[GGA-PBEsol] Ru (P63/mmc), open ledge with line direction [1-100] on the (0001)-oriented surface, unreconstructed monatomic steps, vicinal (11-28) surface, terrace width 5.4 Å, averaged over the two alternating steps and over Ru atoms with coordination number 6 (cutoff 3.15 Å): outward displacement from the bulk site (normal to the vicinal surface) = -0.18 Å, mean change in its bond lengths from the bulk = -3.1 %, centre of its occupied d states (relative to the Fermi level) = -2.45 eV
[BEEF-vdW on rescaled rev-vdW-DF2 geometries] Ta_Pt in Pt(111) (site depth 4.6 Å) (remark: the same calculation in rev-vdW-DF2 missed its lab check on pure metals): substitution energy (Ta taken from solid Ta, Pt returned to solid Pt) = -3.52 eV